DFT results

Task: estimate the GGA-PBE result for CuPt-ordered GaP$_{0.5}$As$_{0.5}$(11$\bar{2}$0) surface (R3m) (8.0 Å thick).
Answer: ionization energy 5.2 eV

Q: What does GGA-PBE give for an atomically thin sheet of Ge$_{2}$NCl (Pmn2$_{1}$) (thickness of 2 layers)?
A: The ionization energy is 5.3 eV.